Simulation summary

Calculations on an atomically thin sheet of In3GaTe2SeS with PBE+D3(BJ) (remark: doubtful: it includes the strain energy of another functional's geometry) yield a mixing energy relative to isostructural In4Te2SeS and Ga4Te2SeS sheets of 5.443 meV atom⁻¹.